DFT results

When a (11-20) slab of BaVRuO6 (No. 149) (5.1 Å film) is calculated with HSE12 (remark: not the ground state; doubtful: it includes the strain energy of another functional's geometry), the surface energy is 0.20 J/m2.